First-principles data

formula  space group  system  theory  remark  result
alpha-quartz silicon dioxide  -  $\mathrm{Al_{Si}}$–$\mathrm{K_{i}}$, charge state 0  r2SCAN meta-GGA  such values missed their lab check  initial-state Si 2p binding-energy shift from the perfect crystal (one atom 4.3 Å from the defect's centre) 0.51 eV
4H-carborundum  No. 186  $\mathrm{Ag_{Si}}$, 4H, Si(h) site, charge state -1, 2 unpaired electrons, free-carrier scattering neglected, defect concentration 1×10²⁰ cm⁻³, directionally averaged  HSE06 (partly with r²SCAN force constants) + T-matrix and Boltzmann transport  the same calculation in r2SCAN missed its lab check on dopants that give free carriers; leaves out scattering by the defect's spin or reorientation; may not be converged in the phonon mesh; rough, as its electronic state depends on the k-points; the force constants are rough  lattice thermal conductivity at 300 K (with only the defect's mass change) 187 W/(m K)
amorphous In-Ga-Zn oxide (In:Ga:Zn = 4:1:1)  -  O atom (bonded to 3 In and 1 Ga; 2.77 Å from the defect) at an O vacancy holding two H (charge 0; as two H on metals; the missing O was bonded to 3 In and 1 Zn; nearest metals In at 2.2 Å, Zn at 2.2 Å, In at 2.3 Å, In at 2.5 Å and Ga at 3.2 Å)  r2SCAN meta-GGA  such values missed their lab check; a learned potential made the glass  quadrupole coupling C_Q of ¹⁷O 3.07 MHz; field-gradient asymmetry η 0.12
a-SiO_x with x = 1.5 (simulation cell: Si$_{44}$O$_{66}$)  -  reaction Si-O + NH3 → Si-NH2 + H-O of one molecule with one Si-O bond, for a single 1.63 Å bond selected for its low transition-state energy, attacked Si coordinated by 3 O and 1 Si, leaving O by 2 Si, Si–O–Si angle 157°  r²SCAN on r²SCAN+rVV10 geometries  not checked against measurements; the glass is a bond-switching model  energy of the molecule beside the bond before it reacts (relative to the free gas and the empty glass) -0.15 eV
short-circuited capacitor of tetragonal P42/nmc Hf$_{0.5}$Zr$_{0.5}$O$_2$(100) with N-terminated TiN(111) electrodes  -  8 cation planes thick, ordered alloy, clamped to the polar phase's lattice, pseudocubic indices, fourfold axis in the plane along the polar phase's long axis, rock-salt TiN strained to fit the film, abrupt single-domain model, at the narrower of its two interfaces  r²SCAN+rVV10  not checked against measurements; the film didn't stay uniform, so its phase and any polarization are only the starting ones; an electrode reconstructed; the film reconstructed here  areal density of contacts from the film's O to the electrode's Ti 8.8 per nm²; shortest length of contacts from the film's O to the electrode's Ti 2.05 Å; mean length of contacts from the film's O to the electrode's Ti 2.14 Å; areal density of contacts from the film's Hf to the electrode's N 3.8 per nm²; shortest length of contacts from the film's Hf to the electrode's N 2.21 Å; mean length of contacts from the film's Hf to the electrode's N 2.27 Å
amorphous oxide with a metal composition of In:Ga:Zn = 1:1:2  -  Zn atom (bonded to 4 O; 2.45 Å from the defect) at two interstitial H from a split H2 (charge 0; as one H on metal and a hydroxyl; the metals nearest to either H are Zn at 1.6 Å, Zn at 2.5 Å, In at 2.6 Å, In at 2.6 Å and In at 2.8 Å)  LAK on r²SCAN geometries  such values missed their lab check; a learned potential made the glass  quadrupole coupling C_Q of ⁶⁷Zn 26.9 MHz
MgO  Fm-3m  B on Mg's site next to F on O's site, charge +1, spin 1/2, about Cs symmetry, nucleus: F with 5 Mg at 2.00 to 2.20 Å, part of the defect, 2.75 Å from the atom with the most spin  PBEsol on HSE06 geometries  -  net spin on the atom (in its Voronoi cell) 0.047 electrons
orthorhombic dinickel silicide  No. 62  interstitial Ar diffusion, in its equilibrium configuration Ar kicks out a host Si atom and occupies its site  r2SCAN meta-GGA  not checked against measurements; the whole cell distorts with the interstitial, so it may depend much on the cell's size; the small cell strains the interstitial, raising its energy; the small cell strains the saddle, raising its energy; one hop wasn't confirmed by a DFT saddle, so a barrier may be higher; a lower path may have been missed; reaching this path from the most stable site may cost more  migration barrier for diffusion along [010] (without zero-point energy) 0.85 eV; migration barrier for diffusion along [010] (with zero-point energy) 0.85 eV
short-circuited V(001)/PbZr$_{0.5}$Ti$_{0.5}$O$_3$(001)/V(001) capacitor with a tetragonal P4mm film  -  17 cation planes thick, ending in (Zr,Ti)O2, ordered alloy, bcc V strained to fit the film, abrupt single-domain model  PBEsol on r²SCAN+rVV10 geometries  the same calculation in HSE06 missed its lab check; the electrode is strained by up to 5.3%; carriers spilled into the film in r2SCAN+rVV10, so barriers and fields reflect a pinned band edge, not the interface; electrons in the film probably pin an interface's barrier  electron barrier (interface that the polarization points away from) 0.05 eV; electron barrier (interface that the polarization points toward) -0.18 eV; hole barrier (interface that the polarization points away from) 2.34 eV; hole barrier (interface that the polarization points toward) 2.57 eV
HfCp2Cl2 adsorbed on Hf/N-terminated HfN(100)  -  -  r²SCAN+rVV10//rev-vdW-DF2  the same calculation in rev-vdW-DF2 missed its lab check on binding energies  harmonic free energy of adsorption at 10 Pa (200 °C) -0.93 eV; harmonic free energy of adsorption at 10 Pa (300 °C) -0.66 eV; harmonic free energy of adsorption at 10 Pa (400 °C) -0.39 eV
clean GaN(000$\bar{1}$)-(2×2) with Ga adatoms  -  neutral Ge atom on Ga's site, 1.05 nm² supercell  RPBE//r²SCAN+rVV10  r2SCAN+rVV10 missed its lab check; the polar slab has an unscreened field; the reference has a trapped carrier, so it depends on that one's depth  segregation energy from the sixth atomic layer to an adatom's place (negative if favourable) 0.02 eV; segregation energy from the sixth atomic layer to the second atomic layer (negative if favourable) -0.66 eV; segregation energy from the sixth atomic layer to the fourth atomic layer (negative if favourable) -0.20 eV
cubic aluminium  No. 225  vacancy-trapped phosphorus  PBEsol on rescaled r²SCAN geometries  not checked against measurements  log10 of the vacancies per host atom needed to trap half of the P (100 °C) -34.8; log10 of the vacancies per host atom needed to trap half of the P (400 °C) -19.7; log10 of the vacancies per host atom needed to trap half of the P (800 °C) -12.7
cubic indium(III) arsenide  No. 216  shear plane (111), shear direction [1$\bar{1}$0], remaining stresses zero  r2SCAN meta-GGA  -  true shear stress (at 21% shear strain) 3.76 GPa; true shear stress (at 24.5% shear strain) 4.07 GPa; true shear stress (at 28% shear strain) 4.28 GPa; true shear stress (at 31.5% shear strain) 4.40 GPa; true shear stress (at 35% shear strain) 4.36 GPa; true shear stress (at 38.5% shear strain) 4.07 GPa
GaAs(110) slab with 4.4 HBr per nm² adsorbed on its originally bare surface  -  removal of one surface atom as AsBr3(g), 1.35 nm² supercell  rev-vdW-DF2//r²SCAN+rVV10  not checked against measurements; an upper bound  removal energy (at the easiest site found, with any ligands taken from the surface) 4.77 eV
hafnium zirconate  No. 7  $\mathrm{Sb_{Hf}}$, total magnetization (μB): 1 for q = 0, 0 for q = -1  HISS + one-dimensional multiphonon theory with HSE06 coupling  one charge is never the lowest (negative U); such values missed their lab check badly, and real capture can be far faster  direct multiphonon capture cross-section at 300 K (electron capture at charge 0) 3.6e-21 cm²
the gas-phase ligand exchange HfHI3 + BH3 → HfH2I2 + BH2I  -  -  ωB97M-V//ωB97X-D3(BJ)  not checked against measurements  reaction enthalpy at 298 K 121.1 kJ/mol; Gibbs energy of reaction at 100 °C and 1 bar 110.4 kJ/mol; Gibbs energy of reaction at 200 °C and 1 bar 106.7 kJ/mol; Gibbs energy of reaction at 300 °C and 1 bar 102.8 kJ/mol; Gibbs energy of reaction at 400 °C and 1 bar 98.8 kJ/mol
Al/Ru-terminated RuAl(110) with adsorbed H$_2$O  -  -  rev-vdW-DF2  this method missed its lab check on binding energies  harmonic free energy of adsorption at 10 Pa (200 °C) 0.52 eV; harmonic free energy of adsorption at 10 Pa (300 °C) 0.72 eV; harmonic free energy of adsorption at 10 Pa (400 °C) 0.92 eV
amorphous gallium zinc oxide with an atomic Ga:Zn ratio of 5:1  -  O atom (neighbours Ga at 1.91 Å (which has 5 O), Zn at 1.92 Å (5 O), Ga at 2.07 Å (5 O), Zn at 2.13 Å (5 O); 3.68 Å from the defect) at an O vacancy (charge 0; the missing O was bonded to 3 Ga; nearest metals Ga at 1.6 Å, Ga at 1.7 Å, Ga at 2.1 Å, Zn at 2.8 Å and Ga at 3.0 Å), 1 eV broadening, energies calibrated against the measured ZnO peak  r²SCAN with half a core hole  not checked against measurements; a learned potential made the glass  peak cross-section of the O K-edge absorption (1st of 2 peaks) 0.69 Mb; peak cross-section of the O K-edge absorption (2nd of 2 peaks) 1.30 Mb
tetragonal magnesium difluoride  No. 136  rutile-type lattice, shear plane (110), shear direction [001], with relaxation of all other stresses  DFT (PBEsol)  not checked against measurements  engineering shear strain at the peak stress 24.5 %
lattice diffusion of C in Ru  -  -  DFT (PBEsol)  the same calculation in r2SCAN missed its lab check  energy of the substitutional C above the most stable state of C there 2.12 eV; energy of the interstitial C above the most stable state of C there 0.00 eV
elementary step Si$_2$Cl$_6$* → SiCl$_2$SiCl$_3$* + Cl* on CoSi(100) (Co/Si termination) precovered with 1.9 ethylcyclopentadienyl (EtCp) per nm²  -  supercell area of 1.56 nm²  harmonic transition-state theory on optB88-vdW//rev-vdW-DF2  the same calculation in rev-vdW-DF2 missed its lab check on clean surfaces' barriers; may be too fast, as any rise to the separated fragments isn't counted  log10 of the forward rate constant in s⁻¹ (200 °C) 12.3; log10 of the forward rate constant in s⁻¹ (300 °C) 12.4; log10 of the forward rate constant in s⁻¹ (400 °C) 12.4; log10 of the reaction probability per collision from the gas (300 °C, if the layer doesn't block it) 0.0
extra Pb atom in organosilicate glass (SiCOH), CH$_2$ bridge fraction 25%  -  ground-state site in each structural model, averaged over models  DD-PBE0 on r²SCAN geometries  not checked against measurements; the glass is a bond-switching model  transition level above valence band (+2/+1) 3.34 eV; transition level above valence band (+1/0) 4.53 eV
rhombohedral IGZO  No. 160  $\mathrm{Al_{Zn}}$, ordered approximant, net defect charge +1 e, 1×10²⁶ defects/m³, e-ph scattering omitted  HSE06 (partly with r²SCAN force constants) + T-matrix and Boltzmann transport  the same calculation in r2SCAN missed its lab check on dopants that give free carriers; the defect's scattering is probably a little low; the real, disordered material conducts heat much less well  mean phonon-defect scattering rate from the force-constant change alone (0.5 THz) 0.0073 ns⁻¹; mean phonon-defect scattering rate from the force-constant change alone (1 THz) 0.13 ns⁻¹; mean phonon-defect scattering rate from the force-constant change alone (1.5 THz) 1.0 ns⁻¹; mean phonon-defect scattering rate from the force-constant change alone (2 THz) 2.9 ns⁻¹
amorphous indium zinc oxide with an atomic In:Zn ratio of 5:1  -  O atom (bonded to 3 In; 3.09 Å from the defect) at an O vacancy (charge +2; the missing O was bonded to 3 In; nearest metals In at 2.3 Å, In at 2.4 Å, In at 2.4 Å, In at 3.2 Å and In at 3.5 Å)  LAK on r²SCAN geometries  such values missed their lab check; a learned potential made the glass  quadrupole coupling C_Q of ¹⁷O 4.39 MHz